Formula & System & Functional & Remark & Net s spin on the atom (in its PAW sphere) [electrons] & Net p spin on the atom (in its PAW sphere) [electrons] \\
\hline
InGaZnO4 in a low-density amorphous state at 5.53 g/cm³ & O atom (neighbours Ga at 1.82 Å (which has 3 O), Zn at 1.89 Å (4 O), Zn at 1.97 Å (4 O); 3.32 Å from the defect) at an O vacancy (charge +1; the missing O was bonded to 2 In and 1 Ga; nearest metals In at 2.0 Å, Ga at 2.0 Å, In at 2.7 Å, Ga at 2.9 Å and Zn at 3.3 Å) & LAK on r²SCAN geometries & a learned potential made the glass; this form is never the stable one in HSE06 & 0.005 & 0.067 \\